First-principles data

formula  space group  case  functional  remark  result
orthorhombic Bi2 Ga1 In2 P1  F222  -  PBEsol+D3  -  density of states N(E) averaged over approximately E_F ± 0.4 eV 0.132 states/eV per atom
orthorhombic Ca2 Pd1 Rh1 Sn4  Amm2  Ag substitutional on Rh, 1 out of 4  optB86b-vdW  doubtful: it includes the strain energy of another functional's geometry  substitution energy 1.12 eV
orthorhombic Al2 In1 N3  Imm2  (010) face, 14.6 Å slab  HISS  -  calculated lowest direct band-gap energy E_dir 3.493 eV
monoclinic Al8 Mo2 W1  C2/m  Ga substitutional on Al (next to 8 Al, 3 Mo and 1 W), 1 out of 24  PBEsol  -  substitution energy 0.16 eV